{"formula": "C vacancy near the SiO2/4H-SiC interface, with SiO2 on both polar faces", "case": "site bound to 4 Si in 4H-SiC, 3.8 Å from interface 1, where its (0001) silicon face meets SiO2", "xc": "HISS", "remark": "one site in one model; the same calculation in HSE06 missed its lab check", "+2/+1 trap level above the valence band edge of 4H-SiC [eV]": 1.73, "+1/0 trap level above the valence band edge of 4H-SiC [eV]": 1.96, "0/-1 trap level above the valence band edge of 4H-SiC [eV]": 3.03, "-1/-2 trap level above the valence band edge of 4H-SiC [eV]": 3.03}